AgBiSe (#62) by LAK (remark: doubtful: so small a gap may close between the k-points) → theoretical Eg 0.10 eV
Al3GaP3As (#25) by mTASK → theoretical Eg 2.57 eV
BeZn2Se3 (#156), at 1 GPa by QSGW → theoretical Eg 3.95 eV
Ni2CuSn (#139), +2% biaxial strain in the (001) plane by LDA → theoretical Eg 0.00 eV